Simulation summary

[DFT (r2SCAN)] a-InGaO (In:Ga = 1:1), O atom (bonded to 2 In and 1 Ga; 3.88 Å from the defect) at interstitial H (charge -1; as a hydroxyl; nearest metals Ga at 2.6 Å, In at 2.6 Å, In at 2.6 Å, Ga at 3.1 Å and In at 3.2 Å) (remark: such values missed their lab check; a learned potential made the glass; it may ionize in a larger cell; metals trap two of the electrons, and in HSE06 such forms are almost never as stable as charge +1; includes a lasting rearrangement of the glass): ¹⁷O QCC (C_Q) = 4.42 MHz, EFG asymmetry parameter η = 0.31
[hybrid DFT (HSE06)] alpha-gallium nitride, In–Mg complex (InGa–MgGa), charge 0, spin 1/2, about C1 symmetry, nucleus: N with 2 Ga at 1.89 Å, 1 Mg at 2.03 Å and 1 In at 2.07 Å, 3.24 Å from the atom with the most spin (remark: may not be the lowest state of this charge; the cell is far too small for this state; sensitive to the k-mesh): ¹⁴N isotropic hyperfine coupling constant = 1.01 MHz, ¹⁴N dipolar HFCC A_dip (A∥ = A_iso + 2A_dip) = 2.18 MHz, CQ(¹⁴N) = -1.88 MHz, EFG asymmetry parameter η = 0.27, spin density integrated over the atom's Voronoi cell = 0.041 electrons, s-orbital spin population in the atom's PAW sphere = 0.001 electrons
[DFT (r2SCAN)] amorphous In-Ga-Zn-O (In:Ga:Zn = 3:2:1), 12 Zn atoms, undefected host, quenched structure no. 6 (remark: not checked against measurements; a learned potential made the glass): initial-state ΔBE(Zn 1s), avg. of the 7 atoms bonded to 4 O vs. avg. of all Zn = 0.08 eV, initial-state ΔBE(Zn 1s), avg. of the 5 atoms bonded to 5 O vs. avg. of all Zn = -0.12 eV
[RPBE ΔSCF on r2SCAN+rVV10 geometries] adsorbate-free Ru(0001), O atom (bonded to C and Ti) of intact adsorbed Ti(OiPr)4, coverage = 0.63/nm2 (remark: its lab check passed, but had no case like this; a charge-transfer final state, so the main line may lie higher): BE(O 1s) relative to the Fermi edge with single-line experimental calibration = 531.25 eV
[hybrid DFT (HSE06)] N vacancy near the interface of pseudomorphic Al₀.₅Ga₀.₅N on GaN(0001), 0.9 Å into the GaN from interface 2 (N-face (0001̄) GaN against Al₀.₅Ga₀.₅N), site bonded to 1 Al + 3 Ga (remark: one site in one model; a metastable level; this method missed its lab check): Et − Ev (+3/+2), GaN = 0.64 eV, depth of the (+3/+2) level below the GaN conduction band minimum = 2.57 eV, Et − Ev (+3/+2), Al₀.₅Ga₀.₅N = 0.97 eV, depth of the (+3/+2) level below the Al₀.₅Ga₀.₅N conduction band minimum = 3.18 eV, Et − Ev (+2/+1), GaN = 0.44 eV, depth of the (+2/+1) level below the GaN conduction band minimum = 2.77 eV
[r2SCAN+rVV10] monolayer ZrS2 on a polar monolayer of CuGaP2Se6, √3×√3 on 1×1 cells, rotated by 30°, the polar layer strained to fit, the polar layer's dipole away from ZrS2, which lies on its side without the Cu (remark: not checked against measurements): minus the ionisation energy measured to the vacuum above, at Γ in the supercell's folded Brillouin zone = -6.102 eV, VBM weight on layer 1 from the bottom = 100 %, VBM weight on layer 2 from the bottom = 0.00 %, CBM relative to the vacuum level above, at M of the folded supercell Brillouin zone = -5.293 eV, fraction of the CBM probability density in layer 1 from the bottom = 2 %, fraction of the CBM probability density in layer 2 from the bottom = 98 %
[r2SCAN+rVV10 on rescaled rev-vdW-DF2 geometries] outward diffusion of sulfur at the Si/Ti-terminated C54-TiSi₂(131) surface, axes a < b < c, 1.4 S atoms/nm², from its most stable site 2.15 to 4.3 Å deep to that on the surface (remark: not checked against measurements; a host atom moved far off its site; metastable, as a structure with a displaced host atom lies over 1 eV lower; a lower minimum on the inner side makes the barrier from there higher; the saddle leads to a state with a displaced host atom; not the effective barrier, as the route passes a lower minimum that would trap the atom): saddle-point energy relative to the initial site, ZPE not included = 0.25 eV
[DD-PBE0 on HSE06 geometries] ferroelectric orthorhombic hafnium oxide, Ti–vacancy complex (TiHf–VO), charge -2, spin 1, on the O site with 4 Hf at a mean 2.18 Å, about C1 symmetry, nucleus: O with 2 Hf at 2.04 Å and 1 Ti at 2.19 Å, 2.19 Å from the atom with the most spin (remark: the electron may be partly the host's own): ¹⁷O hyperfine coupling (Axx + Ayy + Azz)/3 = 2.51 MHz, anisotropic ¹⁷O hyperfine coupling constant b (A∥ = a + 2b) = 0.35 MHz, spin density integrated over the atom's Voronoi cell = 0.028 electrons
[PBE0-D3(BJ) on r2SCAN+rVV10 geometries] Nb₂O₅ (amorphous), reaction Nb-O + HBr → Nb-Br + H-O of one molecule with one Nb-O bond, site selected as typical, Nb–O distance 2.01 Å, first shell of 5 O for the attacked Nb and 2 Nb for the leaving O, Nb–O–Nb = 141° (remark: a learned potential made the glass; the molecule splits at another bond first; the attacked bond doesn't fully break): computed Γ-point electronic gap of the cell in the reaction's final state = 4.30 eV
[r2SCAN molecular dynamics] surface obtained by adding 14.2 F atoms per nm² to bare W(110), recoil ejection of F from the surface, topmost F, bonded to 2 W atoms of the slab, initial velocity along the outward normal, 0.85 nm² supercell, T = 0 K (remark: this method missed its lab check on differences between elements' cohesive energies): critical recoil energy = 5.42 eV, ratio of the recoil energy threshold to the removal energy with atoms held fixed = 1.02
[PBEsol on HSE06 geometries] α-alumina (space group R3̄c), Mo at the Al position (MoAl), q = -1, S = 1, approximate C3 symmetry: total net spin on aluminum atoms = 0.06 electrons, total net spin on molybdenum atoms = 1.53 electrons, total net spin on oxygen atoms = 0.41 electrons
[ωB97M-V/C-PCM//B3LYP-D4] the aqueous cleavage of the Si-O bond of SiF3-OSn(OH)3 (a cluster model of a silicate of Sn) by OH⁻, 3 further explicit waters, etchant at 1 mol/L, associative path (remark: this method missed its lab check; in ωB97M-V/SMD it lies below a neighboring minimum, so is no barrier from that side; includes the metal's uptake of water; the metal may hold too few waters; forms with a further bridge, which can be much lower, were left out): Gibbs free energy change at 25 °C from the separated reactants to transition state 4 (H-transfer step) = -124.6 kJ mol⁻¹
[HISS] wurtzite aluminum nitride, Mg at the Al position (MgAl), μ_tot(q = 0) = 1 μB, μ_tot(q = -1) = 0 μB (remark: such values missed their lab check): vertical emission energy for radiative electron capture at charge state 0 = 4.53 eV, optical ionization energy (vertical) for electron detrapping from charge -1 = 6.39 eV, vertical emission energy for radiative capture of a hole by the defect in charge state -1 = 0.23 eV, vertical optical ionization energy, hole to the valence band, initial charge state 0 = 2.09 eV
[rev-vdW-DF2 on r2SCAN+rVV10 geometries] hydrogenated amorphous carbon with 36 atomic percent hydrogen (simulated as C₉₆H₅₄), reaction C=C + NH3 → C(NH2)-CH of one molecule with one C=C bond, minimum from a search over such bonds (remark: the same calculation in r2SCAN+rVV10 missed its lab check on reaction energies; the glass is a bond-switching model): ΔrE relative to the infinitely separated molecule and glass, negative if exoergic = -0.93 eV
[hybrid DFT (HSE06)] Mg3CdTe4 (space group P-43m), interstitial P, an ordered alloy, with the pure elements as reservoirs (remark: a lower state may be missing; the guest may have taken a host atom's site; not checked against measurements): E_form at the VBM (q = +3) = 0.92 eV
[HSE06 on r2SCAN geometries] a-InGaO (In:Ga = 2:1), O atom (bonded to 4 In; 2.47 Å from the defect) at interstitial H (charge -1; as H on metal; nearest metals Ga at 1.7 Å, In at 1.9 Å, Ga at 3.0 Å, In at 3.2 Å and In at 3.4 Å) (remark: such values missed their lab check; a learned potential made the glass; the structure isn't a minimum in HSE06; usually not the lowest form at this charge): ¹⁷O QCC (C_Q) = -2.50 MHz
[optB88-vdW on rev-vdW-DF2 geometries] bare Ni(111) substrate, ordered monolayer of the amine C12H27N (R-NH2 → RNH2*, R = dodecyl), 3.85 molecules per square nanometre, with 1 in the computational cell (remark: not checked against measurements; uncertain by about 0.2 μB): spin moment change Δms of the FM slab on coating = -0.2 μB per molecule
[PBEsol ΔSCF on HSE06 geometries] (001)Si/HfO₂ structure, O atom (bonded to 2 Si at 1.64 to 1.74 Å with an angle of 148°; 1.7 Å from the defect's centre; 0.2 Å into the amorphous HfO2 from the interface) at a Si dangling bond (backed by two Si and one O) (charge -1; 0.1 Å into the Si from the interface) in a stack (remark: atoms' shifts narrowly missed their lab check; one small model of the interface): O 1s XPS peak shift toward higher binding energy from the average position inside the amorphous HfO₂ before the defect is introduced = 0.11 eV, initial-state part of ΔEB(O 1s) w.r.t. the mean EB of interior sites in amorphous HfO₂ with the defect absent = 0.23 eV, final-state shift ΔEFS(O 1s) vs. the mean line inside a-HfO₂ without the defect = -0.12 eV
[DFT (r2SCAN)] Ru substituting for Co at the Σ3 (112)[1-10] symmetric tilt grain boundary in fluorite CoSi2, most stable site, one solute atom per 1.04 nm²: nearest Si neighbour distance from the Ru solute = 2.38 angstrom, nearest Co neighbour distance from the Ru solute = 3.20 angstrom, q_Bader of the Ru solute = -1.24 e, Voronoi atomic volume of segregated Ru = 14.0 Å3
[HISS + transition-state theory with a kT/h prefactor] V_O close to the interface in SiO₂/Si(001) model 3, 0.9 Å into the Si from interface 1, total charge 0, reaction: Si-Si + H2O → Si-OH + H-Si (remark: one path at one site in one model; the bonds that change differ from those named; the reactants have a lower arrangement; not checked against measurements): log10 of the ZPE-corrected forward rate constant in s⁻¹ at 125 °C = 9.9, log10 of the ZPE-corrected forward rate constant in s⁻¹ at 400 °C = 11.4
[r2SCAN-D4/SMD//B3LYP-D4 with 12 explicit outer waters] ionization equilibrium [Au(C₂H₇NO)(H₂O)]⁺ ⇌ H⁺ + [Au(C₂H₇NO)(OH)] in aqueous media, ligand, in any protonation state: ethanolamine (remark: the same calculation in ωB97M-V/SMD missed its lab check; the method's mean absolute error on like measurements is 2.6 log units): dissociation constant (pKa, 25 °C) = 3.5
[PBEsol + Landauer transport] Sn substituting for Al at the Σ5 (310)[001] symmetric tilt grain boundary in θ-CuAl2, 1.1 solute atoms per nm² (remark: the same calculation in r2SCAN missed its lab check on pure metals' clean boundaries; may include another fault beside the boundary; may not be converged): excess specific resistance relative to the clean boundary = 0.030 fΩ m², ASR (area-specific resistance) = 0.478 fΩ m², R̄ = 31.4 %, specific Landauer conductance (per unit area) = 0.6565 ×10¹⁵ S/m²
[r2SCAN+rVV10] otherwise hydrogen-terminated diamond (111), reaction CH3* + H* → CH4(g) (recombinative desorption) at two neighbouring top atoms (C-CH3 and C-H), cell area 0.88 nm² (remark: its k-points omit Γ, so the gap may be too wide): position of the slab's highest filled level on the vacuum scale prior to the reaction step = -3.93 eV, energy of the slab's lowest unoccupied state relative to the vacuum level before reaction = -0.57 eV, slab HOMO energy vs. vacuum after reaction (any gas-phase product removed) = -4.00 eV
[harmonic transition-state theory on RPBE//rev-vdW-DF2] loss of one O atom from adsorbed MoOF₄ to the Mo(110) surface, leaving MoF₄* and O*, at a CO precoverage of 10.7 per nm², supercell area of 1.12 nm² (remark: the barrier may be far too high, as the path may not begin at the reactant's lowest pose; the saddle has no imaginary mode on a rigid slab; any barrier to entering the layer is left out; may be too fast, as any rise to the separated fragments isn't counted): log10 of the reactive sticking coefficient at 300 °C, neglecting site blocking by the layer = -21.9
[B3LYP-D4/C-PCM] the intermediate in the aqueous cleavage of the Si-O bond of Si(OH)3-OSiH3 (a cluster model of SiO2) by HF2⁻, 6 further explicit waters, etchant at 1 mol/L, associative path; at this point: adduct: Si–O(leaving group) distance = 1.763 angstrom, length of the new Si-F bond = 1.722 angstrom, ∠(new ligand–central atom–leaving group) = 178 degrees
[r2SCAN-D4/SMD//B3LYP-D4] HF attack on a ScCl₂(H₂O)-OSc(OH)₂(H₂O) cluster representing Sc₂O₃ with Sc–O bond rupture in aqueous medium, 3 additional explicit H₂O, etchant at 1 mol L⁻¹, path starting with binding of the new group at the metal center (remark: this method missed its lab check; the change with temperature is unreliable; the metal has fewer neighbors than in many solids, so may react far more easily than its film; the metal may hold too few waters; ωB97M-V's barriers on metals are below measured ones; forms with a further bridge, which can be much lower, were left out): log₁₀(k_TST/s⁻¹) per bond (80 °C, [etchant] = 1 M) = 5.6
[DFT (r2SCAN)] monoclinic zirconia (space group P2₁/c), Mg–Ta complex (MgZr–TaZr), charge -1, atom: Mg with 7 O at 2.01 to 2.61 Å, part of the defect: Mg Bader charge q (ground state) = 1.71 e
[harmonic transition-state theory on rev-vdW-DF2] the reaction CCHCHCCHC* → CCHCHC* + CHC* on Rh(111) precovered with 4.0 CO per nm², 1.01 nm² cell (remark: this method missed its lab check on clean surfaces' barriers): log10(kf/s⁻¹) at 200 °C = -0.6, log10(kf/s⁻¹) at 300 °C = 1.9, log10(kf/s⁻¹) at 400 °C = 3.7, log10(k_rev/s⁻¹) at 300 °C, per site at unit coverages = 3.2
[HSE06-D3(BJ)//r2SCAN+rVV10] hydroxylated bixbyite Y2O3(111), with 3.1 bridging OH per nm², reaction O-H* + O-Y(C5H5)2* → (O)2Y(C5H5)* + CpH (later ligand exchange; following O-H* + YCp3 → O-Y(C5H5)2* + CpH; the grafted Y is bonded to one O and one OH of the surface), 1.94 nm² cell (remark: r2SCAN+rVV10 missed its lab check on barriers): energy barrier = 1.92 eV, reverse barrier from the adsorbed products = 0.17 eV
[DLPNO-CCSD(T)/CBS//B3LYP-D4 plus ωB97M-V/SMD solvation] aqueous cleavage of the Si-H bond of SiH(NH2)2-H (a cluster model of hydrogen-rich nitride or polysilazane) by F⁻, extra explicit waters: 3, etchant: 1 M, mechanism: associative (remark: this method missed its lab check): activation free energy at 25 °C (largest rise from the reactants or any earlier minimum) = 95.0 kJ mol⁻¹, log₁₀(k_TST/s⁻¹) per bond (25 °C, [etchant] = 1 M) = -3.8
[PBE0-D3(BJ)/SMD//B3LYP-D4] aqueous cleavage of the Ga-O bond of [Ga(OH)3-OSi(OH)3]⁻ (a cluster model of a silicate of Ga) by HF with H3O⁺, 3 extra explicit H2O, [preassociated etchant] = 1 M, via initial coordination of the entering group to the metal (remark: this method missed its lab check; the change with temperature is unreliable; the metal has fewer neighbors than in many solids, so may react far more easily than its film; the metal may hold too few waters; ωB97M-V's barriers on metals are below measured ones; forms with a further bridge, which can be much lower, were left out): log10 of the per-bond transition state theory rate in s⁻¹ at 80 °C with 1 M preformed etchant complex = 9.2
[HSE06 ΔSCF on r2SCAN+rVV10 geometries] α-cristobalite SiO2(101) with 4.9 single silanols per nm², surface O atom (bonded to Si, and to W of the adsorbate; 0.3 Å below the adsorbate-free surface's top heavy atom) beside the adsorbed product of the step O-WCl4* + BEt3 → O-WEtCl3* + BEt2Cl (earlier: WCl5 binds at O-H and loses Cl as HCl), coverage 0.61 per nm² (remark: its lab check passed, but had no case like this; the product may have lower forms): O 1s binding energy (referenced to the vacuum level of the adsorbate-free surface, calibrated to one measured line) = 538.03 eV, O 1s CLS relative to the substrate component = 0.08 eV